Calculated properties

When a neutral Al interstitial in La2ScAlO6 [R3] (30-atom cell, from the pure elements) is calculated with DFT (r2SCAN), the E_f is 2.34 eV.

When a neutral Cu interstitial in Cu2ZnI4 [P-42m] (28-atom cell, from the pure elements) is calculated with hybrid DFT (HSE06) (remark: doubtful: it includes the strain energy of another functional's geometry), the E_f is 2.21 eV.

When a neutral Te vacancy (site 3 of 3) in InGa7Te3Se5 [P3m1] (48-atom cell, from the pure elements) is calculated with rev-vdW-DF2, the E_f is 0.50 eV.

We ran BEEF-vdW on the neutral v_Ir defect (site 2 of 3) in V2Ru3Ir3 [Pm] (32-atom cell, μi = μi(pure element)) (remark: doubtful: it includes the strain energy of another functional's geometry) and found that its E_f is 2.88 eV.

When a neutral Al vacancy in GaAlN2 [P4/nmm] (32-atom cell, from the pure elements) is calculated with PET-OMat-S (machine-learned potential), the E_f is 6.70 eV.

When the neutral V_O defect (site 5 of 5) in Cu8O7 [I-4m2] (Cu-rich limit, 30-atom supercell) is calculated with DFT-PBEsol (remark: doubtful: it relaxed to a cell whose proportions differ from the given one's by over 8%), the E_f is 0.39 eV.

When the neutral V_Ti defect in HfTiN2 [P63/mmc] (32-atom cell, μi = μi(pure element)) is calculated with MS1 (remark: doubtful: it includes the strain energy of another functional's geometry), the E_f is 3.46 eV.

When the neutral V_Ti defect in Hf2TiS2Se4 [P-3m1] (36-atom cell, μi = μi(pure element)) is calculated with DFT (r2SCAN) (remark: doubtful: it includes the strain energy of another functional's geometry), the E_f is 7.92 eV.

We ran hybrid DFT (HSE06) on the neutral V_Hf defect in a sheet of Hf2TaSe6 (27-atom cell, μi = μi(pure element)) (remark: doubtful: it includes the strain energy of another functional's geometry) and found that its E_f is 5.55 eV.

We ran DFT (r2SCAN) on the neutral V_Sb defect in In3Al3As4Sb2 [C222] (24-atom cell, μi = μi(pure element)) (remark: doubtful: it includes the strain energy of another functional's geometry) and found that its E_f is 2.86 eV.

When a neutral Sb vacancy (site 4 of 6) in InAl5Sb6 [Pm] (24-atom cell, from the pure elements) is calculated with PET-OMat-S (machine-learned potential), the E_f is 2.80 eV.

We ran SevenNet-0 (machine-learned potential) on the neutral V_Se defect (next to 3 Mg and 3 Pb) in MgPbSe2 [P-1] (32-atom cell, μi = μi(pure element)) and found that its E_f is 1.51 eV.

We ran PET-OMat-S (machine-learned potential) on the neutral V_Ru defect (4-fold site) in CaRu6P4 [P-6m2] (33-atom cell, μi = μi(pure element)) and found that its E_f is 0.90 eV.

We ran r2SCAN+SOC on a neutral Ag vacancy (site 4 of 5) in Ag12InSn3 [P4/mmm] (32-atom cell, from the pure elements) (remark: doubtful: it includes the strain energy of another functional's geometry) and found that its E_f is 0.48 eV.

When a neutral Ga-on-Se antisite (site 1 of 3) in InGa3Se3S [R3m] (32-atom cell, from the pure elements) is calculated with DFT (LDA) (remark: doubtful: it includes the strain energy of another functional's geometry), the E_f is 2.81 eV.

When the neutral He_i defect in SrCuGe [P-6m2] (24-atom cell, μi = μi(pure element)) is calculated with PET-OMat-S (machine-learned potential), the E_f is 0.35 eV.

We ran DFT (LDA) on a neutral Rh-on-Hf antisite in Hf3Rh2Al3 [P-62m] (24-atom cell, from the pure elements) (remark: doubtful: it includes the strain energy of another functional's geometry) and found that its E_f is 1.00 eV.

When the neutral B_Al defect in AlBN2 [R3m] (52-atom cell, μi = μi(pure element)) is calculated with DFT-PBEsol, the E_f is -0.18 eV.

We ran hybrid DFT (HSE06) on a neutral Cu-on-In antisite in CuInTe2 [R3m] (28-atom cell, from the pure elements) (remark: doubtful: it includes the strain energy of another functional's geometry) and found that its E_f is 0.87 eV.

We ran BEEF-vdW on the neutral N_i defect in Mn4GeS8 [R-3m] (26-atom cell, μi = μi(pure element)) (remark: doubtful: it includes the strain energy of another functional's geometry) and found that its E_f is 2.68 eV.

When the neutral V_Pd defect (site 4 of 4) in ZrPd9Sb2 [P4/mmm] (24-atom cell, μi = μi(pure element)) is calculated with DFT-PBEsol, the E_f is 1.68 eV.

We ran DFT-PBEsol on the neutral Si_Sb defect (site 1 of 2) in La8SiSb5 [I-4] (28-atom cell, μi = μi(pure element)) and found that its E_f is 1.22 eV.

We ran AM05 on the neutral V_Y defect in Y2ScN3 [Cmc21] (36-atom cell, μi = μi(pure element)) (remark: doubtful: it includes the strain energy of another functional's geometry) and found that its E_f is 8.82 eV.

We ran hybrid DFT (HSE06) on a neutral V vacancy (next to 2 Rh and 6 V) in V7Rh [Im-3m] (32-atom cell, Rh-rich) (remark: doubtful: it includes the strain energy of another functional's geometry) and found that its E_f is 2.68 eV.